Calculated properties

With r2SCAN, we obtain for GaZn2La3 in P4/mmm a volume of 26.6 Å³ per atom.

With PET-OMat-S (machine-learned potential), we obtain for Ag2AuPd5 in P2/m (remark: without LO-TO splitting) an ω_max(Γ) of 196 1/cm.

Calculations on AlIn3P4 in I-42m (biaxially strained by -1.6% in the (100) plane) with r2SCAN yield a total energy per atom referenced to zero strain of 4.154 meV atom⁻¹ and an avg. in-plane stress (+ = tension) of -1.741 GPa.

Calculations on AgNi3 in Pm-3m (cell parameters taken from Ni3In) with HSE06 yield a magnetic moment of 0.58 μB/atom.

With r2SCAN, we obtain for W4C3 in Cmmm a formation energy of 0.05 eV/atom.

Calculations on Ti2Pd2GeSi in R3m with LDA yield a formation energy of -0.70 eV/atom.

With MS1, we obtain for Ga2Se2Te in I4_1md a theoretical band-gap energy of 2.08 eV.

With r2SCAN, we obtain for zeta′-SnAu5 (at a pressure of 5 GPa) a frequency of the lowest Γ-point optical mode (negative values denote imaginary frequencies) of 40.35 1/cm.